Computed values

K2HgBr2Cl2 (C2/m) by DFT-LDA (remark: doubtful: it includes the strain energy of another functional's geometry) -> mixing energy relative to K2HgCl4 and K2HgBr4 in the C2/m structure 2.447 meV atom⁻¹